{"formula": "ordered Hf₀.₅Zr₀.₅O₂", "sg": "Pc", "case": "yttrium–vacancy defect pair (Y_Hf–V_O), polar orthorhombic phase, Hf and Zr in alternate (001) planes, charge 0, spin 1/2, on the O site with 2 Hf and 1 Zr at a mean 2.11 Å, about C1 symmetry, nucleus: Zr with 7 O at 2.04 to 2.28 Å, 3.54 Å from the atom with the most spin", "xc": "DD-PBE0 on HSE06 geometries", "remark": "the isotropic part is numerically unsure by about 3 MHz; the isotropic part lacks core polarization", "⁹¹Zr isotropic hyperfine coupling constant [MHz]": -12.6}
{"formula": "monoclinic zirconium oxide", "case": "fluorine–fluorine defect pair (F_O–F_O), charge +1, spin 1/2, on the O site with 3 Zr at a mean 2.09 Å and the O site with 3 Zr at a mean 2.09 Å, about C1 symmetry, nucleus: Zr with 7 O at 2.05 to 2.25 Å, 3.34 Å from the atom with the most spin", "xc": "HSE06 hybrid DFT", "remark": "hardly checked against measurements for such a metal; much of the isotropic part may be the PAW potential's error; the isotropic part is numerically unsure by about 3 MHz; the orbital term is left out, and may be large; the isotropic part lacks core polarization", "⁹¹Zr isotropic hyperfine coupling constant [MHz]": -7.27}